Calculated properties

Formula & Symmetry & Theory & Result \\
\hline
Pt$_{3}$AgGa$_{2}$ & P4/mmm, No. 123 & PET-OMAD-S (machine-learned potential) & second-order elastic constant C$_{44}$ 50.99 GPa; polycrystalline Poisson's ratio ν (Hill average) 0.383; aggregate compressional wave velocity V$_{P}$ 3.936 km s⁻¹; speed of sound (shear waves, polycrystal) 1.717 km s⁻¹; elastic Debye temperature θ$_{D}$ 234.4 K \\
Zr$_{2}$GeC MAX phase & P6$_{3}$/mmc, No. 194 & PET-OMat-S (machine-learned potential) & Hill shear modulus 82.52 GPa; aggregate Young's modulus Y (VRH) 205.9 GPa; second-order elastic constant C$_{11}$ 240.5 GPa; second-order elastic constant C$_{12}$ 93.14 GPa; second-order elastic constant C$_{13}$ 83.91 GPa; second-order elastic constant C$_{33}$ 223.1 GPa \\